r²SCAN gives Re3Ta2 in R-3m, no. 166 (remark: without LO-TO splitting) a highest-frequency Γ mode without LO–TO splitting of 201 cm-1. GGA-PBEsol predicts that NbW3 in Pm-3m, no. 221 (in the NbIr3 lattice) has a calculated band gap of 0.00 eV. SevenNet-0 (machine-learned potential) predicts that TiPt2 in Cmmm has a formation energy per atom of -0.91 eV/atom. PET-OMAD-S (machine-learned potential) gives AsNaZn in P4/nmm, no. 129 a volume of 20.0 Å3/atom.